WC run on NbSSe (space group R3m), sheet, 3 layers finished: N(E) within ~0.2 eV of E_F = 0.889 states/eV per atom
DFT (LDA) run on (10-10)-oriented MnFeTe2 surface (space group P-3m1, #164), film thickness 3.6 Å finished: N(E) within ~0.2 eV of E_F = 1.333 states/eV per atom, spin polarization ratio near the Fermi energy = -55.59 %, maximum atom-resolved spin moment = 3.967 μ_B
PW91 run on Nb2C (niobium hemicarbide) (space group P-3m1, #164) finished: N(E) within ~0.2 eV of E_F = 0.464 states/eV per atom
PW91 run on β-LiAg (space group Pm-3m, #221) finished: N(E) within ~0.2 eV of E_F = 0.286 states/eV per atom, average electron speed at the Fermi level = 10.31 10⁵ m/s
DFT (PBE) run on (010)-oriented ordered Ta0.5Nb0.5WO4 surface (space group Cmm2, #35), film thickness 10.5 Å finished: N(E) within ~0.2 eV of E_F = 0.410 states/eV per atom
DFT (r2SCAN) run on Sn2Si2Ge3C (space group Cm), (010) surface, 9.7 Å film finished: N(E) within ~0.2 eV of E_F = 0.272 states/eV per atom
revPBE run on TaNbAsP (space group Imm2) finished: N(E) within ~0.2 eV of E_F = 0.172 states/eV per atom
DFT (PBEsol) run on (001)-oriented MnP-type platinum monosilicide surface, film thickness 5.9 Å finished: N(E) within ~0.2 eV of E_F = 0.529 states/eV per atom